DFT results

formula  symmetry  system  functional  remark  formation enthalpy [eV]
Li5NbO5  C2/c  neutral Nb-on-Li antisite (site 1 of 3), 44-atom cell, from the pure elements  hybrid DFT (HSE06)  -  3.57
Cs₂SiH₆  Fm3̄m  neutral Si monovacancy, pure-element reservoirs, 36-atom supercell  hybrid DFT (HSE06)  doubtful: it includes the strain energy of another functional's geometry  2.12
TaCo2Cu  P4/mmm  neutral Co vacancy, 32-atom cell, from the pure elements  hybrid DFT (HSE06)  doubtful: it includes the strain energy of another functional's geometry  1.65
La₂ZnSi (lanthanum zinc silicide)  P2₁/m  neutral Zn-on-La antisite defect (next to 4 Si and 3 Zn), pure-element reservoirs, 32-atom supercell  DFT-PBEsol  -  1.92
Y5Ir4In  P4/mmm  neutral Ir vacancy (8-fold site), 40-atom cell, from the pure elements  DFT-PBEsol  -  1.16
SnGe4Se3Te2  Cm  neutral Se vacancy (site 1 of 3), 30-atom cell, from the pure elements  DFT (r2SCAN)  -  2.42
Ba2AgZn3  Fmmm  neutral Zn interstitial, 24-atom cell, from the pure elements  N12  doubtful: it includes the strain energy of another functional's geometry  0.80
Sc4IrPt2Zn  R-3m  neutral Pt-on-Ir antisite, 32-atom cell, from the pure elements  DFT (r2SCAN)  -  -0.39
Rh₂ZnGe (rhodium zinc germanide)  Fm3̄m  neutral Ge monovacancy, pure-element reservoirs, 32-atom supercell  hybrid DFT (HSE06)  doubtful: it includes the strain energy of another functional's geometry  0.96
HgZn2S2Te  P3m1  neutral S-on-Hg antisite, 24-atom cell, from the pure elements  DFT-PBEsol  -  2.17
Fe-Pt-Ni compound FePtNi₂  I4/mmm  neutral Fe-on-Ni antisite defect, pure-element reservoirs, 32-atom supercell  DFT (r2SCAN)  -  -0.07
HfGe₃Si₂N₈  C2/m  neutral Si-on-Ge antisite defect (6-fold site), pure-element reservoirs, 28-atom supercell  SevenNet-l3i5+D3(BJ) (machine-learned potential)  -  -2.38